Task: estimate the RPBE//rev-vdW-DF2 result for dissociation of adsorbed Si$_{3}$H$_{8}$ into adsorbed SiH$_{3}$SiHSiH$_{3}$ and adsorbed H on Si-terminated MnP-type RhSi(011) (axes b < a < c) precovered with 12.6 Si atoms/nm² (A = 1.58 nm²) (remark: not checked against measurements; the search may have missed a lower arrangement of the layer).
Answer: reaction energy for separately adsorbed reactants and products -0.90 eV

Q: What does transition-state theory with Eckart tunneling on r²SCAN-D4//ωB97X-D3(BJ) give for the gas-phase oxidative-addition pathway from Pt(CH$_{2}$CHCH$_{2}$)$_{2}$ + H$_{2}$O to PtH(CH$_{2}$CHCH$_{2}$)$_{2}$(OH) (remark: the same calculation in ωB97M-V missed its lab check on rates; part of the path wasn't followed, so the barrier may be higher; may be far slower at low pressure)?
A: The log10 k$_{HPL}$ at 100 °C (k in cm³/molecule/s) is -35.7, the log10 k$_{HPL}$ at 200 °C (k in cm³/molecule/s) is -30.9, the log10 k$_{HPL}$ at 300 °C (k in cm³/molecule/s) is -27.6 and the log10 k$_{HPL}$ at 400 °C (k in cm³/molecule/s) is -25.3.

Task: estimate the ωB97M-V/SMD//B3LYP-D4 result for the breaking of the Sc-N bond in a cluster model of ScN, Sc(OH)F(H$_{2}$O)-NHSc(OH)$_{2}$(H$_{2}$O), on reaction with HF in the aqueous phase (3 extra explicit H2O, [etchant] = 1 M, incoming ligand coordinates to the metal first) (remark: this method missed its lab check; includes the metal's uptake of water; the metal may hold too few waters; forms with a further bridge, which can be much lower, were left out).
Answer: reactant-complex free energy at 25 °C, referenced to the free reactants -102.4 kJ/mol, ΔG‡(TS1) vs. separated reactants (Sc–F formation, 25 °C) -80.3 kJ/mol, Gibbs energy with respect to the infinitely separated reactants of the intermediate with the bond intact and a new group other than water coordinated to the metal at 25 °C -128.6 kJ/mol, G(TS2) − G(separated reactants) for Sc–N bond breaking with H transfer at 25 °C -86.7 kJ/mol and Gibbs free energy of the product complex relative to the separated reactants at 25 °C -190.8 kJ/mol

Q: What does r²SCAN molecular dynamics give for the oxygen recoil atom in Si$_{2}$N$_{2}$O (sinoite-type, c < b < a setting, 2-coordinated by Si, 200-atom cell, T = 0 K, PKA direction ~3° from [010], 74° from the closest bond direction, passing 1.6 Å from the Si atom 0.4 Å ahead) (remark: this method missed its lab check in oxides; from the kinematics of one head-on collision with a free atom)?
A: The kinematic threshold energy E$_{th}$ of incident Xe ions for any lasting lattice damage is 46.5 eV and the minimum electron kinetic energy to reach the recoil threshold for any residual lattice damage is 118 keV.

Task: estimate the rev-vdW-DF2 result for the reaction [CH3][N]1[SiH]2[N]([CH3])[C]12[CH3]* → cyclo[C(CH3)N(CH3)SiHN(CH3)]* on Co(0001) (remark: this method missed its lab check; it probably has a faster way to split; an earlier saddle may be higher; further bonds break past the saddle).
Answer: E$_{TS}$ − E$_{IS}$, with the adsorbed reactant as initial state 0.56 eV and E$_{TS}$ − E(gas-phase reactant) -2.86 eV

Task: estimate the r²SCAN + Landauer transport result for the (11-26)[1-100] symmetrical tilt boundary in hexagonal close-packed hafnium (remark: this method missed its lab check; a lower structure may exist).
Answer: resistance-area product 1.57 fΩ m², mean electron reflection probability 47.2 % and ballistic Landauer conductance per unit area 0.3006 ×10¹⁵ S/m²

Q: What does DD-r²SCAN give for Pd replacing Ti in rutile TiO$_{2}$ in P4$_{2}$/mnm (M$_{tot}$ = 1 μ_B at q = -1, M$_{tot}$ = 2 μ_B at q = -2) (remark: depends on the cell's size; the host also self-traps holes; such values missed their lab check)?
A: The luminescence band width at 0 K for capture of a hole by the defect with charge -2 is 0.57 eV.

Q: What does r2SCAN give for wurtzite GaN alloyed with Li and Ta at 16.7% and 16.7% of the cation sites, respectively (zero pressure, one Ga$_{32}$Li$_{8}$Ta$_{8}$N$_{48}$ SQS) (remark: not checked against measurements)?
A: The lattice constant a is 3.265 Å and the c-axis lattice parameter is 5.142 Å.

Task: estimate the harmonic transition-state theory on rev-vdW-DF2 result for the reaction Ir(MeCp)(cod)* → Ir(cyclo[CCH2CH2CHCHCH2CH2CH])(MeCp)* + H* on Ir(211) precovered with 5.5 H per nm² (1.82 nm² cell, cod: 1,5-cyclooctadiene) (remark: this method missed its lab check on clean surfaces' barriers; the barrier may be far too high, as the path may not begin at the reactant's lowest pose; any barrier to entering the layer is left out; may be too fast, as any rise to the separated fragments isn't counted).
Answer: log10(reaction probability per collision from the gas) at 300 °C, site blocking by the layer ignored 0.0

Task: estimate the DD-PBE0 on HSE06 geometries result for a N–Sn defect pair ($\mathrm{N_{O}}$–$\mathrm{Sn_{Ga}}$) in beta-Ga$_{2}$O$_{3}$ in C2/m (charge +1, spin 1/2, on the Ga site with 6 O at a mean 2.00 Å and the O site with 3 Ga at a mean 1.87 Å, about Cs symmetry, nucleus: O with 3 Ga at 1.82 to 1.95 Å, 2.93 Å from the atom with the most spin, mean of 2 alike).
Answer: isotropic hyperfine interaction with the oxygen-17 nucleus -1.26 MHz, anisotropic ¹⁷O hyperfine coupling constant b (A∥ = a + 2b) -2.34 MHz, electric quadrupole interaction constant eQV_zz/h of O-17 5.24 MHz and N↑ − N↓ in the atom's Voronoi cell 0.011 electrons

Task: estimate the harmonic transition-state theory on r²SCAN+rVV10//rev-vdW-DF2 result for the reaction HfCpNCl2* + H* → HfCpNCl* + HCl* on Hf/N-terminated HfN(100) (remark: the same calculation in rev-vdW-DF2 missed its lab check on barriers; freeing the products takes more than this barrier; only an estimate, as no saddle converged; a reactant or product has no intact minimum).
Answer: lg(k$_{f}$/s⁻¹) at 200 °C, site-normalised, unit coverages -13.0, lg(k$_{f}$/s⁻¹) at 300 °C, site-normalised, unit coverages -8.6 and lg(k$_{f}$/s⁻¹) at 400 °C, site-normalised, unit coverages -5.5

Task: estimate the r²SCAN+rVV10 result for polar orthorhombic (Pca21) HfO$_{2}$ with Nd on 6.25% of the cation sites and compensating vacancies on 1.56% of the O sites ((001) film, 0% biaxial strain, Hf$_{30}$Nd$_{2}$O$_{63}$ SQS cell, homogeneous polarization switching via the tetragonal phase) (remark: the tetragonal structure is distorted).
Answer: anion switching displacement relative to the cations (mean) 0.531 Å and average dynamical charge per anion along the switching path -1.95 e

Task: estimate the r2SCAN result for tantalum segregated at the Rh(111)∥N-terminated wz-AlN(000-1) coincidence interface (most compressed Rh site substituted (one solute per 0.75 nm²), 4:3 commensurate cells, misorientation 30°, AlN strains -0.1% and -0.1%) (remark: not checked against measurements; an idealized interface, with no sites tried inside the AlN).
Answer: impurity segregation energy with respect to the substitutional position in bulk Rh (negative = attractive) -0.09 eV

Q: What does PBEsol give for random substitution of nickel by ruthenium in orthorhombic NiSi in Pnma (24% of Ni sites, equivalent to 12.0 per 100 total lattice sites) (remark: a cell changed shape, which a film might not allow)?
A: The crystallographic density D$_{x}$ is 6.55 g/cm³ and the ΔV/V$_{0}$ vs. the defect-free crystal with equal site count (uncertainty ≥ 0.5 percentage points) is 3.8 %.

Q: What does HSE06 give for Zn on Ge's site in alpha-quartz GeO2 in P3121?
A: The classical energy barrier to non-radiative electron capture by the defect in charge state -1 is 0.33 eV and the luminescence band maximum for radiative capture of an electron by the defect with charge -1 is 1.32 eV.

Task: estimate the PBEsol result for tetragonal IrO$_{2}$ in P4$_{2}$/mnm (rutile-type lattice, shear plane (001), shear direction [010], with relaxation of all other stresses).
Answer: true (Cauchy) shear stress when sheared by 21% 23.6 GPa, true (Cauchy) shear stress when sheared by 24.5% 27.5 GPa, true (Cauchy) shear stress when sheared by 28% 31.1 GPa, true (Cauchy) shear stress when sheared by 31.5% 34.1 GPa, true (Cauchy) shear stress when sheared by 34% 35.2 GPa and true (Cauchy) shear stress when sheared by 35% 35.2 GPa

Q: What does LAK on r²SCAN geometries give for an O atom (bonded to 2 Ga and 1 Zn at 1.84 to 1.94 Å) in amorphous ternary oxide containing gallium and zinc in a mole ratio of 1 to 1 (quenched structure 8, no defects) (remark: such values missed their lab check; a learned potential made the glass)?
A: The ¹⁷O quadrupolar coupling constant C_Q is 5.14 MHz.

Task: estimate the LAK ΔSCF on r²SCAN geometries result for an In atom (with a share of the trapped electrons; neighbours O at 2.06, 2.15 and 2.15 Å; nearest metal Ga at 2.57 Å; 1.32 Å from the defect) at an O vacancy (charge 0; the missing O was bonded to 1 In and 2 Ga; nearest metals In at 1.3 Å, Ga at 1.6 Å, In at 3.5 Å, Ga at 3.5 Å and Ga at 3.5 Å) in amorphous In-Ga oxide (In:Ga = 1:1) (remark: not checked against measurements; a learned potential made the glass; includes a lasting rearrangement of the glass).
Answer: E$_{B}$(In 3d) − ⟨E$_{B}$(In 3d, defect-free film)⟩ -0.09 eV

Q: What does RPBE on rescaled r²SCAN geometries give for an unsupported 2.9-nm-thick nanosheet with (100) faces, made of cubic TaC in Fm-3m (number of atomic layers N = 13) (remark: this method missed its lab check on elements' work functions)?
A: The electron work function is 3.53 eV.

Q: What does HSE06 give for a Be–N defect pair ($\mathrm{Be_{C}}$–$\mathrm{N_{C}}$) in cubic C in Fd-3m (charge +1, spin 1, about C3v symmetry, nucleus: C with 4 C at 1.53 to 1.55 Å, 2.42 Å from the atom with the most spin, mean of 3 alike)?
A: The ¹³C hyperfine A-tensor eigenvalue closest to zero is 3.65 MHz, the intermediate-magnitude principal value of the ¹³C hyperfine tensor is 3.72 MHz, the principal ¹³C hyperfine coupling constant of largest magnitude is 10.3 MHz and the core contribution to A$_{iso}$(¹³C) is -2.36 MHz.

Task: estimate the r2SCAN result for near-interfacial O_i defect in an a-HfO$_{2}$/a-InGa$_{3}$Zn$_{2}$O$_{8}$ stack (6.3 Å into the amorphous InGa3Zn2O8 from interface 1, bonded to 1 Ga + 1 O at charge +1, bonded to 1 Ga + 1 In + 2 Zn at charge -2) (remark: one site in one model; shallow levels aren't counted).
Answer: most stable defect charge state with the Fermi energy at the amorphous InGa$_{3}$Zn$_{2}$O$_{8}$ valence-band edge 1 e and stable charge state at the CBM of amorphous InGa$_{3}$Zn$_{2}$O$_{8}$ -2 e

Q: What does r²SCAN+rVV10 give for the reaction OH* + N2H4 → NHNH2* + H2O (surface group's replacement) on hydroxylated bixbyite In2O3(111), with 3.4 bridging OH per nm² (1.78 nm² cell) (remark: not checked against measurements)?
A: The adsorption energy of the reactant before it reacts (negative values mean binding) is -1.46 eV, the reaction energy ΔE, separated reactants → separated products is -0.32 eV, the energy of the adsorbed products relative to the separated reactants, before desorption is -1.03 eV and the energy cost of desorbing the gaseous product from the surface is 0.71 eV.

Q: What does r²SCAN+rVV10 give for (0001) cleavage of trigonal HfSe$_{2}$ in P-3m1 (1T polytype, cleaved between atomic planes 3.10 Å apart, Se-terminated on both sides) (remark: not checked against measurements)?
A: The relaxed work of separation W$_{sep}$ in the 1×1 surface cell (both surfaces combined) is 0.308 J/m², the rigid decohesion energy (sum over both surfaces, no relaxation) is 0.308 J/m², the theoretical cohesive strength for rigid-block separation is 1.46 GPa and the displacement jump at peak traction is 0.64 Å.

Q: What does optB88-vdW//rev-vdW-DF2 give for scission of surface-bound Si(CH$_{3}$)$_{3}$ into surface-bound Si(CH$_{3}$)$_{2}$ and CH$_{3}$ on Pt(111) (remark: not checked against measurements)?
A: The reaction energy for separately adsorbed reactants and products is -0.50 eV.